Relaxed structures from a DFT study of interstitial O near the interface of amorphous HfO2 on amorphous In2O3

They can include metastable forms and reference structures, such as a clean host or a free molecule. Learned potentials proposed many of the starting structures, and made any amorphous part.

A periodic cell (Hf80In104O317, charge +1, net moment 1 μB), relaxed in HSE06:
501
Lattice="11 11 0 -11 11 0 0 0 26.2338" pbc="T T T"
O -0.133 9.497 0.016
O -0.12 20.497 0.028
Hf -3.294 8.126 0.224
Hf -5.425 5.491 0.315
O -1.492 7.176 0.298
Hf 7.73 8.122 0.256
O -5.222 9.468 0.304
O 5.789 9.469 0.297
O -1.471 18.179 0.322
O -0.031 4.541 0.382
O -0.01 15.531 0.401
Hf -5.426 16.513 0.35
In 1.783 5.658 0.526
O 3.87 6.451 0.532
O 3.872 17.441 0.493
In -1.185 11.227 0.644
O 1.032 11.845 0.577
O -9.97 11.852 0.588
In 1.793 16.66 0.577
In 9.819 11.229 0.664
O -3.284 11.855 0.754
O 7.719 11.873 0.753
O 2.688 3.673 0.995
O 2.701 14.662 0.992
O -8.248 9.715 1.111
O 2.717 9.686 1.116
In 0.728 2.902 1.425
In -6.79 8.285 1.359
In 4.242 8.315 1.353
In -5.3 11.353 1.408
In 5.715 11.359 1.408
In 0.744 13.89 1.423
O -4.513 7.13 1.586
O 6.512 7.131 1.626
O -7.239 12.298 1.619
O 3.765 12.278 1.603
O -2.362 9.354 1.67
O 8.649 9.362 1.692
O -1.119 1.973 1.942
In -0.279 8.32 1.884
O -1.115 12.954 1.924
In -0.248 19.31 1.906
In -3.069 13.861 2.049
In 7.912 13.861 2.027
O 1.454 7.157 2.053
O -5.413 15.617 2.121
O 5.542 15.627 2.103
O 1.556 18.231 2.058
In -8.908 11.163 2.462
In 2.093 11.161 2.455
O -4.895 13.024 2.638
O 6.088 13.042 2.637
In -6.793 14.092 2.687
In 4.177 14.081 2.69
O 0.917 4.672 2.886
O 1 15.75 2.895
O -2.708 15.724 2.986
O 0.209 10.139 3.067
O 0.243 21.115 3.068
O -2.813 4.696 3.151
O 1.308 1.935 3.318
O 4.195 7.611 3.339
In -3.515 9.289 3.336
O -5.38 10.233 3.273
O 5.646 10.23 3.252
O 1.337 12.955 3.296
In -4.667 6.05 3.429
O -6.721 7.519 3.366
In 7.49 9.252 3.363
In -4.41 16.924 3.431
In -0.871 5.365 3.592
In -0.842 16.321 3.628
In 2.377 6.464 3.741
O -0.99 7.447 3.711
O -0.927 18.421 3.734
In 2.349 17.441 3.784
In -0.75 1.508 3.995
In -0.736 12.468 3.954
O 3.473 4.543 4.121
O -2.768 13.048 4.121
O 8.222 13.026 4.085
O 3.471 15.537 4.161
O -3.853 7.645 4.428
O 7.21 7.589 4.446
O -8.316 10.578 4.518
O 2.651 10.588 4.512
In 1.591 3.602 4.618
In -4.676 12 4.585
In 6.317 11.982 4.583
O 4.326 13.051 4.639
O -6.661 13.06 4.652
In 1.562 14.614 4.658
In -6.77 9.073 4.838
In 4.215 9.097 4.825
O -0.571 14.435 4.784
O -0.599 3.473 4.905
In 0.771 9.599 5.037
O -3.118 10.487 4.961
O 7.906 10.484 4.955
In 0.805 20.594 5.036
O 2.223 8.06 5.237
In -2.9 3.766 5.26
O 2.254 19.04 5.255
O -4.692 5.115 5.373
O -4.586 16.035 5.4
O 1.281 5.6 5.495
In -2.099 7.552 5.579
In -2.705 14.595 5.561
O 1.258 16.592 5.567
In -2.025 18.521 5.616
O -0.291 0.47 5.702
O -1.809 5.537 5.682
O -0.315 11.469 5.701
O -1.77 16.494 5.686
In -6.212 14.764 5.802
In 4.748 14.756 5.811
O 5.094 10.736 6.113
In -7.8 11.912 6.137
In 3.208 11.897 6.12
O -5.92 10.743 6.177
O -4.327 13.415 6.236
O 6.665 13.497 6.189
O 1.811 2.57 6.411
O -0.693 8.892 6.444
O 1.818 13.545 6.42
O -0.622 19.884 6.445
O -6.384 7.973 6.637
O 4.632 7.976 6.606
In 9.011 10.534 6.671
In -2.034 10.563 6.685
In -0.22 4.796 6.82
In 2.613 6.741 6.895
In -0.244 15.954 7.036
In 2.583 17.735 6.977
O 4.148 5.271 7.147
In 6.013 6.381 7.13
In -5.037 6.376 7.173
O -3.429 7.863 7.159
O 7.612 7.899 7.155
O 4.146 16.241 7.22
O 4.21 13.368 7.446
O -1.369 14.112 7.42
In 0.323 12.609 7.536
O -6.801 13.409 7.465
In 0.352 1.56 7.561
O -9.084 10.931 7.612
O 1.863 10.905 7.585
O -1.135 3.125 7.717
In 5.755 9.367 7.847
In -5.335 9.406 7.874
In -5.012 12.412 7.891
In 6.038 12.442 7.865
O 7.417 10.82 8.038
O 1.51 5.018 8.08
O -3.613 10.776 8.104
O 1.572 16.019 8.132
O 1.498 7.701 8.348
O -0.902 11.13 8.403
O 10.157 11.05 8.404
O -0.909 17.429 8.359
In 2.933 3.641 8.542
O -1.213 5.98 8.483
In 0.4 9.416 8.537
In 2.966 14.614 8.544
O -3.837 5.187 8.63
O -3.7 16.166 8.552
O 1.68 18.678 8.562
In 0.37 20.241 8.61
O 4.715 10.941 8.919
O -6.299 11.02 9.024
In -2.843 7.236 9.074
O 5.966 7.652 9.066
O -5.067 7.754 9.117
In -2.723 18.172 9.062
In -2.263 14.478 9.349
O 1.519 2.159 9.38
In -1.992 4.019 9.401
O 1.56 13.132 9.36
In 0.603 6.19 9.503
In -8.33 11.334 9.613
In 2.713 11.328 9.557
O -4.41 13.428 9.602
O -1.4 8.826 9.656
O 6.48 13.305 9.682
In 0.715 17.031 9.744
O -1.444 19.848 9.698
O -0.46 15.253 9.916
O 4.067 4.463 10.02
In 8.655 10.816 9.986
In -2.413 10.795 10.059
In -4.912 15.531 10.145
O 4.025 15.165 10.191
In 6.036 15.342 10.185
O -9.608 9.941 10.419
O 1.429 9.926 10.36
O -0.25 4.512 10.513
O -1.655 1.846 10.611
O -1.717 12.761 10.603
O 6.728 9.958 10.732
In 5.624 11.712 10.812
O -4.401 10.07 10.881
In -5.471 11.927 10.893
In 0.307 2.588 11.105
In 5.766 8.014 11.133
In 0.473 13.903 11.129
O -3.074 7.331 11.169
O 3.628 7.529 11.186
In -5.366 7.977 11.174
O -3.086 18.268 11.173
O -3.086 4.263 11.259
O 3.667 11.908 11.337
O -3.089 15.302 11.255
O 3.565 18.407 11.287
O 0.637 7.047 11.364
O -7.461 12.168 11.358
O 0.439 18.162 11.445
O 1.659 15.809 11.533
O -5.25 5.842 11.687
In -1.231 8.213 11.723
In 3.655 5.562 11.822
O 5.738 5.885 11.758
In -1.331 19.245 11.811
In 2.024 8.632 11.858
In 1.979 19.582 11.877
O 2.071 4.225 11.953
In 3.658 16.389 11.954
O 9.018 10.258 12.06
O -5.537 14.131 12.122
O -2.039 10.158 12.157
In 8.282 13.543 12.405
In -2.636 13.614 12.39
O 6.738 12.136 12.476
O -4.194 12.226 12.475
In 0.269 5.289 12.627
In -3.338 5.863 12.685
O 0.865 1.398 12.781
O 1.18 12.775 12.77
O -0.745 14.67 12.831
In -3.319 16.833 12.766
O -0.734 3.531 12.954
In 3.228 13.064 12.981
In -8.181 13.318 13.014
In 0.229 16.517 13.008
In -3.955 10.277 13.134
O -6.311 14.421 13.137
O 4.422 14.683 13.114
O -1.418 6.671 13.247
O -5.174 8.627 13.192
O 5.848 8.701 13.166
O 0.216 8.947 13.187
In 7.208 10.263 13.265
O 0.186 20.009 13.316
O -1.513 17.767 13.406
O -7.895 9.091 13.539
In 10.374 10.89 13.482
O 3.114 8.962 13.592
In -0.858 10.663 13.795
O 9.189 12.507 14.045
O -1.684 12.572 13.985
O 4.057 5.907 14.104
O 7.168 14.436 14.126
O -3.731 14.618 14.164
O 4.024 17.077 14.184
O 1.47 15.121 14.308
O 1.68 3.65 14.424
O 0.906 6.23 14.433
O -7.343 12.069 14.544
Hf 0.204 13.613 14.544
O -4.165 5.979 14.557
O 3.681 11.905 14.618
O -4.302 17.134 14.615
Hf 0.069 2.569 14.682
Hf 4.599 8.038 14.711
Hf -6.51 8.105 14.745
O 8.799 9.376 14.698
In 2.236 10.338 14.837
In -8.731 10.491 14.786
Hf 5.403 15.335 14.789
O 0.817 17.557 14.752
Hf -0.466 7.667 14.916
O -2.002 9.194 14.903
Hf -5.49 15.428 14.932
O -4.018 11.305 15.104
O 0.54 11.474 15.087
O 0.486 0.52 15.215
O 6.88 11.338 15.182
Hf -0.504 19.062 15.158
Hf 2.466 5.399 15.46
Hf 2.43 16.52 15.531
Hf -3.007 13.248 15.567
Hf 7.904 13.21 15.614
O -1.272 14.626 15.621
O -1.366 3.596 15.674
O 1.074 8.691 15.703
O 1.221 19.929 15.748
O 3.716 3.865 15.939
O -4.853 8.352 15.852
O 6.208 8.446 15.864
O 3.596 14.869 15.912
O -7.121 9.798 16.037
O 3.866 9.68 16.073
O -1.659 6.455 16.204
O 3.335 7.14 16.218
Hf 4.944 11.591 16.211
Hf -6.064 11.652 16.151
O -5.024 13.606 16.24
O 5.886 13.608 16.247
O -1.758 17.545 16.275
O 3.328 18.227 16.327
Hf -3.782 6.844 16.407
Hf 8.101 10.097 16.531
O -1.82 11.929 16.547
O 0.967 13.387 16.533
Hf -3.795 17.875 16.521
Hf -2.814 10.142 16.602
O 9.125 11.851 16.62
O 0.837 2.429 16.711
O -5.259 5.38 16.661
O -5.218 16.357 16.766
O -0.933 20.403 16.96
Hf -1.61 4.69 17.314
O 1.762 5.039 17.317
Hf 2.299 8.501 17.327
O -0.807 9.807 17.285
Hf -1.554 15.724 17.25
O -4.76 10.69 17.421
Hf 0.114 11.704 17.441
O 1.74 16.048 17.37
Hf 2.278 19.555 17.398
Hf 0.07 0.726 17.453
O -2.991 3.217 17.5
O 6.262 10.702 17.517
O -2.921 14.249 17.452
O -7.348 12.174 17.58
Hf 2.572 14.103 17.614
Hf 2.583 3.097 17.653
O -2.978 8.369 17.693
O 1.7 10.431 17.747
O 3.729 12.182 17.655
O 7.868 8.383 17.793
O -9.487 10.402 17.98
Hf 6.228 15.012 17.981
O 0.68 7.474 18.123
Hf -4.695 14.964 18.063
O 0.681 18.486 18.116
O -3.325 5.631 18.216
O -3.302 16.607 18.286
O 4.395 14.481 18.538
O -6.563 14.418 18.567
O -0.37 4.448 18.792
O -0.375 15.428 18.774
Hf -0.986 8.596 18.878
O 8.5 10.38 18.854
O -2.666 10.469 18.868
O 1.508 12.631 18.943
Hf -1.033 19.617 18.869
O 1.532 1.673 18.999
O -0.902 1.551 19.08
Hf -4.5 9.718 19.132
O -0.904 12.525 19.065
O 3.171 9.001 19.16
O -7.734 9.061 19.179
Hf 6.598 9.656 19.154
Hf 1.221 5.821 19.349
Hf 2.958 11.122 19.345
O -5.121 7.841 19.361
O 5.853 7.817 19.368
Hf -8.07 11.166 19.402
Hf 1.215 16.806 19.351
O 2.15 3.897 19.612
O 3.152 6.267 19.572
O 2.132 14.866 19.618
O 3.139 17.279 19.561
O -1.963 7.188 19.939
O -6.021 10.816 19.904
O -1.962 18.226 19.947
O 4.97 10.651 19.952
Hf 0.256 2.923 20.146
Hf 0.251 13.905 20.125
O -4.846 15.459 20.109
O 6.151 15.457 20.067
Hf -3.843 6.396 20.215
Hf -3.841 17.397 20.249
O -0.517 9.914 20.292
O -0.486 20.91 20.295
Hf -2.074 11.601 20.448
Hf -6.97 7.66 20.504
Hf 4.027 7.676 20.501
Hf 8.955 11.588 20.467
Hf 4.101 14.642 20.507
Hf -6.898 14.663 20.533
O 0.471 7.449 20.604
O -3.794 12.815 20.638
O 7.218 12.778 20.636
O 0.479 18.436 20.612
O -7.342 12.714 20.837
O 3.706 12.674 20.762
O -3.869 10.23 21.105
O 7.203 10.224 21.086
O 0.309 4.912 21.168
O -9.047 10.724 21.228
O 1.951 10.723 21.201
O 0.297 15.9 21.164
O -2.566 5.119 21.305
O -2.553 16.127 21.313
O -1.393 2.461 21.37
O -1.398 13.467 21.359
O -5.517 6.652 21.489
O 5.478 6.663 21.509
Hf 5.634 11.755 21.547
Hf -5.359 11.785 21.582
Hf 0.854 9.091 21.749
Hf -1.1 6.526 21.841
Hf 0.859 20.077 21.754
Hf -3.547 14.498 21.872
Hf 7.445 14.483 21.85
Hf -1.082 17.521 21.855
O 1.108 2.464 22.001
O 3.206 4.708 21.986
O -3.203 7.573 22.03
O 2.777 8.063 22.034
O 1.113 13.45 21.977
O 3.209 15.693 21.959
O 2.786 19.057 22.034
O 5.378 13.842 22.146
O -3.196 18.564 22.051
O -5.619 13.859 22.176
O -1.7 11.108 22.399
O 9.328 11.104 22.415
O -0.99 8.506 22.652
O -0.982 19.5 22.663
O -6.737 10.92 22.751
O 4.267 10.933 22.753
Hf -8.505 12.069 22.821
Hf 2.484 12.055 22.806
Hf -2.966 9.541 22.896
Hf 8.052 9.54 22.914
Hf 1.329 4.443 23.004
Hf 1.336 15.428 22.989
O 0.707 17.459 23.146
O -4.55 4.784 23.191
O 0.692 6.466 23.154
O -4.545 15.799 23.211
Hf -0.755 1.765 23.306
Hf -0.764 12.757 23.291
Hf -4.555 6.808 23.375
Hf 6.435 6.822 23.395
O 6.791 11.315 23.546
O -2.776 13.771 23.542
O 8.22 13.778 23.538
O 6.147 8.848 23.645
O -4.225 11.319 23.552
Hf -6.563 15.392 23.634
Hf 4.433 15.381 23.608
O -4.853 8.833 23.664
O 1.147 9.023 23.833
O -10.164 11.58 23.829
O 0.828 11.572 23.808
O -7.99 13.817 23.829
O 3.008 13.803 23.805
O 1.15 20.014 23.846
O -1.72 6.248 23.921
O -1.695 17.238 23.944
O 4.537 17.428 23.949
O -0.227 3.637 23.989
O 4.528 6.438 23.965
Hf 2.598 7.307 24.005
O -0.215 14.622 23.986
Hf 2.603 18.291 24.013
O 2.489 5.218 24.505
O 2.504 16.201 24.48
Hf -5.984 10.298 24.565
Hf 5.018 10.304 24.56
Hf -0.543 7.862 24.697
Hf -0.531 18.855 24.714
O -2.429 8.991 24.807
O 8.574 8.982 24.821
O -7.507 8.917 24.934
O 3.498 8.92 24.932
O -7.852 11.449 24.882
O 3.14 11.441 24.88
O -1.629 12.106 25.036
O 9.374 12.117 25.05
Hf -3.559 12.744 25.124
Hf 7.44 12.744 25.109
In -1.594 4.682 25.29
In -1.571 15.661 25.303
O -4.109 6.551 25.391
O -4.12 17.57 25.411
Hf -9.24 10.133 25.543
Hf 1.758 10.121 25.547
O -6.019 14.898 25.53
O 4.982 14.876 25.502
O 1.248 7.328 25.595
O -5.518 12.127 25.612
O 5.487 12.122 25.603
O 1.248 18.292 25.601
In 3.554 13.247 25.878
In -7.447 13.256 25.891
O -3.153 3.588 26.203
O -3.131 14.563 26.196

A periodic cell (Hf80In104O317), relaxed in HSE06:
501
Lattice="11 11 0 -11 11 0 0 0 26.2338" pbc="T T T"
O -0.128 9.502 0.027
O -0.123 20.495 0.023
Hf -3.292 8.128 0.233
Hf 7.725 8.121 0.247
Hf -5.426 5.496 0.321
O -1.492 7.187 0.317
O -5.225 9.472 0.31
O 5.793 9.472 0.293
Hf -5.443 16.521 0.337
O -1.474 18.173 0.315
O -0.042 4.538 0.386
O -0.012 15.54 0.403
O 3.854 6.46 0.532
O 3.873 17.446 0.502
In 1.771 5.658 0.552
O -9.973 11.851 0.582
O 1.034 11.852 0.583
In 1.795 16.663 0.566
In -1.186 11.231 0.653
In 9.817 11.223 0.661
O -3.286 11.86 0.761
O 7.718 11.867 0.752
O 2.683 3.673 0.995
O 2.699 14.665 0.997
O -8.252 9.714 1.109
O 2.723 9.693 1.123
In 0.724 2.897 1.414
In -6.789 8.291 1.363
In 4.247 8.318 1.361
In -5.302 11.359 1.41
In 5.711 11.361 1.404
In 0.74 13.899 1.43
O -4.515 7.133 1.592
O 6.493 7.146 1.623
O -7.242 12.302 1.618
O 3.763 12.282 1.606
O -2.366 9.365 1.679
O 8.648 9.355 1.689
O -1.125 1.971 1.935
In -0.282 8.33 1.894
O -1.117 12.96 1.93
In -0.25 19.306 1.899
In -3.074 13.867 2.047
In 7.908 13.862 2.027
O 1.454 7.174 2.064
O -5.425 15.628 2.111
O 5.541 15.63 2.109
O 1.551 18.226 2.056
In -8.91 11.166 2.455
In 2.089 11.166 2.46
O -4.901 13.035 2.638
O 6.085 13.042 2.635
In -6.798 14.1 2.686
In 4.174 14.087 2.692
O 0.921 4.69 2.877
O 0.992 15.747 2.899
O -2.717 15.734 2.978
O -2.817 4.699 3.146
O 0.204 10.148 3.077
O 0.242 21.114 3.056
O 5.637 10.23 3.245
O 1.305 1.942 3.305
O 4.192 7.615 3.348
In -3.515 9.301 3.347
O -5.381 10.243 3.277
O 1.332 12.958 3.302
In -4.655 6.05 3.433
O -6.727 7.53 3.37
In 7.481 9.252 3.354
In -4.425 16.93 3.426
In -0.877 5.368 3.582
In -0.851 16.322 3.626
O -0.994 7.45 3.713
O -0.925 18.422 3.733
In 2.372 6.477 3.753
In 2.346 17.445 3.784
In -0.752 1.517 3.986
In -0.743 12.474 3.961
O 3.47 4.554 4.124
O 8.218 13.032 4.085
O -2.775 13.061 4.123
O 3.467 15.544 4.161
O 7.212 7.59 4.44
O -3.853 7.653 4.43
O -8.32 10.582 4.511
O 2.647 10.595 4.517
In 1.584 3.612 4.608
In -4.684 12.011 4.586
In 6.312 11.986 4.58
O 4.322 13.06 4.639
O -6.667 13.072 4.65
In 1.558 14.619 4.661
In -6.773 9.081 4.841
In 4.209 9.104 4.83
O -0.577 14.44 4.792
O -0.6 3.483 4.882
O 7.897 10.487 4.944
O -3.121 10.502 4.97
In 0.799 20.598 5.025
In 0.767 9.611 5.051
In -2.891 3.763 5.273
O 2.218 8.07 5.25
O 2.25 19.046 5.255
O -4.688 5.121 5.379
O -4.6 16.045 5.399
O 1.285 5.606 5.504
In -2.099 7.555 5.584
In -2.716 14.602 5.568
O 1.255 16.598 5.567
In -2.026 18.525 5.613
O -0.298 0.472 5.686
O -1.809 5.541 5.667
O -0.323 11.473 5.706
O -1.779 16.497 5.683
In -6.228 14.776 5.81
In 4.747 14.767 5.81
O 5.089 10.744 6.109
In -7.812 11.919 6.129
In 3.203 11.905 6.125
O -5.927 10.756 6.176
O -4.34 13.427 6.236
O 6.659 13.501 6.186
O 1.797 2.562 6.383
O -0.698 8.897 6.449
O 1.809 13.548 6.422
O -0.625 19.892 6.434
O -6.387 7.986 6.641
O 4.629 7.982 6.606
In 9.005 10.539 6.659
In -2.042 10.563 6.701
In -0.222 4.825 6.827
In 2.611 6.749 6.912
In -0.25 15.953 7.03
In 2.578 17.742 6.977
In 6.013 6.391 7.136
O 4.149 5.279 7.176
In -5.039 6.388 7.181
O -3.429 7.872 7.158
O 7.613 7.911 7.152
O 4.143 16.253 7.219
O 4.204 13.382 7.443
O -1.375 14.115 7.425
In 0.335 1.584 7.543
In 0.318 12.607 7.541
O -6.82 13.417 7.464
O -9.099 10.934 7.605
O 1.859 10.909 7.588
O -1.171 3.142 7.674
In -5.341 9.412 7.888
In 5.75 9.378 7.852
In -5.028 12.414 7.881
In 6.029 12.45 7.863
O 7.41 10.83 8.024
O 1.515 5.016 8.09
O -3.623 10.783 8.113
O 1.565 16.022 8.13
O -0.907 17.435 8.343
O -1.204 6.016 8.447
O 1.489 7.699 8.362
O -0.906 11.133 8.41
O 10.147 11.074 8.383
In 2.96 14.619 8.55
O -3.697 16.178 8.547
In 2.943 3.654 8.583
O -3.838 5.185 8.631
In 0.39 9.413 8.56
O 1.677 18.69 8.559
In 0.387 20.274 8.592
O 4.705 10.951 8.912
O -6.31 11.027 9.013
In -2.832 7.245 9.074
O 5.952 7.662 9.058
O -5.062 7.75 9.116
In -2.714 18.188 9.054
O 1.489 2.18 9.353
In -2.034 4.008 9.378
O 1.551 13.139 9.359
In -2.267 14.468 9.357
In 0.598 6.175 9.522
In 2.706 11.332 9.566
In -8.337 11.374 9.596
O -4.398 13.434 9.582
O -1.422 8.853 9.675
O 6.477 13.315 9.674
In 0.707 17.041 9.736
O -1.424 19.872 9.674
O -0.478 15.273 9.933
In 8.649 10.83 9.97
O 4.094 4.356 10.092
In -2.431 10.806 10.091
In -4.909 15.532 10.134
O 4.018 15.182 10.189
In 6.026 15.354 10.194
O 1.446 9.91 10.366
O -9.595 9.971 10.411
O -0.335 4.531 10.485
O -1.666 1.857 10.598
O -1.686 12.764 10.61
O 6.719 9.957 10.703
In 5.626 11.716 10.809
O -4.439 10.076 10.88
In -5.475 11.958 10.881
In 0.295 2.645 11.093
In 5.727 8.009 11.124
In 0.462 13.904 11.129
O -3.045 18.294 11.149
O -3.078 7.319 11.166
O 3.608 7.43 11.245
In -5.347 7.987 11.183
O -3.115 4.261 11.262
O 3.672 11.953 11.322
O -7.446 12.294 11.28
O -3.123 15.274 11.266
O 3.58 18.415 11.262
O 0.574 7.065 11.361
O 0.454 18.18 11.434
O 1.663 15.82 11.522
O -5.253 5.854 11.698
O 5.8 5.924 11.701
O 1.967 4.279 11.832
In -1.262 8.227 11.751
In -1.305 19.274 11.791
In 1.997 19.589 11.841
In 2.019 8.581 11.855
In 3.756 5.442 11.96
O 9.017 10.271 12.038
In 3.66 16.405 11.96
O -2.095 10.158 12.195
O -4.182 12.282 12.401
In -2.613 13.614 12.413
In 8.275 13.55 12.404
O 6.745 12.128 12.47
In 0.258 5.318 12.656
In -3.336 5.857 12.696
In -3.295 16.862 12.722
O 0.882 1.47 12.761
O 1.184 12.784 12.767
O -0.738 14.686 12.837
In -8.121 13.541 12.882
O -0.772 3.566 12.954
In 3.226 13.091 12.98
In 0.246 16.523 13
O 5.825 8.71 13.144
In -4.047 10.358 13.145
O -6.434 14.699 13.103
O 4.431 14.701 13.115
O -5.158 8.624 13.209
O 0.2 8.952 13.196
O -1.431 6.676 13.274
In 7.207 10.252 13.26
O 0.214 20.06 13.306
In 10.403 10.946 13.403
O -1.487 17.801 13.39
O -7.894 9.066 13.522
O 3.096 9.03 13.565
In -0.881 10.653 13.818
O 9.192 12.511 14.034
O -1.646 12.575 13.998
O 7.166 14.436 14.133
O 4.04 6.063 14.154
O -6.26 11.698 14.172
O -3.711 14.499 14.15
O 4.022 17.089 14.186
O 1.496 15.117 14.299
O 1.646 3.747 14.379
O 0.941 6.275 14.437
O -7.609 12.126 14.486
Hf 0.095 2.59 14.645
O -4.165 5.985 14.569
O 3.678 11.941 14.621
Hf 0.216 13.616 14.554
O -4.238 17.006 14.563
Hf -6.508 8.107 14.746
Hf 4.542 8.074 14.697
O 8.76 9.347 14.668
O 0.813 17.551 14.739
In -8.83 10.383 14.764
In 2.227 10.372 14.833
Hf -5.527 15.285 14.781
Hf 5.41 15.342 14.799
Hf -0.449 7.671 14.937
O -1.956 9.172 14.969
O -3.881 11.276 15.14
O 0.535 11.485 15.098
Hf -0.556 19.038 15.134
O 0.47 0.52 15.193
O 6.87 11.34 15.173
Hf 2.495 5.432 15.48
Hf 2.425 16.527 15.533
Hf -2.989 13.231 15.587
Hf 7.916 13.2 15.613
O -1.249 14.629 15.638
O -1.356 3.579 15.675
O 1.078 8.722 15.717
O 6.197 8.408 15.808
O 1.173 19.871 15.772
O 3.674 3.841 15.945
O -4.884 8.344 15.891
O 3.606 14.885 15.925
O -7.191 9.805 16.044
O 3.852 9.714 16.072
O -1.653 6.446 16.216
Hf -5.994 11.581 16.191
Hf 4.936 11.607 16.209
O -5.029 13.57 16.248
O 3.329 7.178 16.279
O 5.894 13.615 16.256
O -1.76 17.536 16.257
O 3.322 18.229 16.332
Hf -3.778 6.851 16.422
Hf -3.831 17.822 16.442
Hf 8.074 10.066 16.504
O 0.996 13.394 16.538
Hf -2.74 10.146 16.636
O 9.112 11.822 16.618
O -1.767 11.942 16.587
O 0.851 2.431 16.678
O -5.249 5.382 16.674
O -5.261 16.344 16.693
O -0.977 20.354 16.923
Hf -1.601 4.683 17.307
O 1.757 5.053 17.331
Hf 2.289 8.524 17.346
O -0.762 9.815 17.343
Hf -1.563 15.729 17.256
Hf 0.065 0.743 17.429
O -4.709 10.677 17.435
O 1.739 16.058 17.376
Hf 2.263 19.547 17.408
O -2.983 3.211 17.501
O 6.245 10.679 17.498
Hf 0.142 11.725 17.463
O -2.931 14.258 17.451
Hf 2.592 3.091 17.63
O -7.372 12.161 17.571
Hf 2.583 14.12 17.624
O -2.965 8.368 17.716
O 3.74 12.202 17.669
O 7.82 8.36 17.772
O 1.726 10.459 17.77
O -9.525 10.392 17.973
Hf -4.736 14.977 17.99
Hf 6.24 15.011 17.987
O 0.685 7.475 18.134
O 0.665 18.485 18.146
O -3.318 5.627 18.228
O -3.335 16.614 18.247
O -6.572 14.402 18.563
O 4.403 14.498 18.554
O -0.371 4.44 18.795
O 8.491 10.361 18.843
O -0.379 15.43 18.784
Hf -1.073 19.611 18.837
Hf -0.961 8.591 18.92
O -2.642 10.46 18.899
O 1.514 1.667 18.987
O 1.52 12.649 18.961
O -0.913 1.547 19.069
Hf 6.588 9.647 19.141
Hf -4.471 9.698 19.15
O -0.889 12.526 19.091
O 3.169 9 19.193
O -7.746 9.066 19.181
Hf 1.23 5.808 19.341
O -5.117 7.831 19.366
O 5.839 7.822 19.401
Hf 2.968 11.132 19.359
Hf -8.074 11.174 19.371
Hf 1.206 16.812 19.363
O 2.148 3.886 19.612
O 3.161 6.243 19.595
O 2.137 14.88 19.633
O 3.133 17.29 19.566
O 4.978 10.676 19.941
O -6.012 10.804 19.885
O -1.952 18.191 19.924
O -1.963 7.187 19.96
Hf 0.256 2.917 20.139
Hf 0.255 13.913 20.139
O -4.85 15.452 20.079
O 6.162 15.454 20.082
Hf -3.841 6.388 20.227
Hf -3.847 17.377 20.214
O -0.504 9.917 20.331
O -0.508 20.888 20.284
Hf -6.972 7.669 20.505
Hf 4.026 7.658 20.52
Hf -2.06 11.601 20.469
Hf 8.954 11.576 20.456
Hf 4.102 14.649 20.52
Hf -6.895 14.668 20.52
O 0.47 7.456 20.605
O 7.221 12.779 20.637
O 0.49 18.416 20.648
O -3.784 12.797 20.656
O -7.336 12.706 20.822
O 3.704 12.684 20.78
O -3.875 10.215 21.119
O 7.201 10.226 21.08
O 0.31 4.911 21.169
O -9.055 10.726 21.219
O 1.959 10.724 21.218
O 0.29 15.896 21.181
O -2.56 5.117 21.32
O -2.568 16.127 21.314
O -1.391 2.452 21.366
O -1.394 13.47 21.375
O 5.482 6.627 21.515
O -5.521 6.655 21.496
Hf 5.639 11.756 21.546
Hf -5.37 11.781 21.563
Hf 0.849 20.082 21.743
Hf 0.865 9.087 21.768
Hf -1.092 6.523 21.85
Hf -3.55 14.491 21.87
Hf 7.447 14.481 21.853
Hf -1.091 17.52 21.851
O 1.108 2.459 21.998
O 3.206 4.701 21.987
O -3.202 7.569 22.047
O 1.114 13.452 21.994
O 3.207 15.697 21.975
O -3.196 18.571 22.031
O 2.786 19.056 22.039
O 2.784 8.056 22.057
O 5.383 13.842 22.157
O -5.621 13.859 22.163
O -1.702 11.108 22.42
O 9.331 11.098 22.406
O -0.985 8.502 22.668
O -6.734 10.916 22.748
O -0.986 19.498 22.663
O 4.273 10.931 22.755
Hf -8.506 12.062 22.811
Hf 2.488 12.055 22.813
Hf -2.968 9.54 22.91
Hf 8.05 9.533 22.904
Hf 1.335 4.44 23
Hf 1.331 15.429 23.005
O -4.549 4.784 23.2
O 0.701 6.465 23.155
O -4.54 15.78 23.227
O 0.686 17.449 23.178
Hf -0.752 1.758 23.298
Hf -0.762 12.759 23.303
Hf -4.56 6.808 23.381
Hf 6.454 6.806 23.382
O -2.774 2.779 23.542
O 6.796 11.308 23.547
O -2.778 13.764 23.542
O 6.148 8.836 23.643
O -4.224 11.311 23.567
Hf -6.561 15.387 23.63
Hf 4.435 15.381 23.618
O -4.853 8.83 23.677
O -10.162 11.574 23.825
O 0.832 11.569 23.818
O -7.987 13.809 23.825
O 3.009 13.805 23.818
O 1.146 20.012 23.838
O -1.709 6.243 23.935
O 1.15 9.017 23.852
O -1.724 17.24 23.938
O -0.219 3.627 23.988
O 4.543 6.43 23.98
Hf 2.605 7.296 24.024
O -0.22 14.623 24.002
O 4.535 17.426 23.961
Hf 2.601 18.295 24.012
O 2.494 5.21 24.504
O 2.499 16.205 24.496
Hf -5.983 10.303 24.566
Hf 5.021 10.296 24.558
Hf -0.541 7.86 24.71
Hf -0.533 18.85 24.707
O -2.427 8.992 24.82
O 8.572 8.981 24.817
O -7.507 8.917 24.931
O 3.501 8.917 24.943
O -7.852 11.444 24.881
O 3.145 11.439 24.882
O -1.627 12.11 25.048
O 9.376 12.11 25.046
Hf -3.56 12.742 25.125
Hf 7.443 12.734 25.106
In -1.595 4.66 25.279
In -1.58 15.672 25.308
O -4.107 6.553 25.398
O -4.119 17.566 25.413
Hf -9.242 10.126 25.536
O -6.027 14.896 25.532
O 4.98 14.879 25.514
O 1.242 7.312 25.605
Hf 1.761 10.126 25.553
O -5.521 12.131 25.615
O 5.488 12.12 25.6
O 1.252 18.31 25.607
In 3.553 13.247 25.883
In -7.452 13.255 25.887
O -3.154 3.579 26.202
O -3.132 14.563 26.197
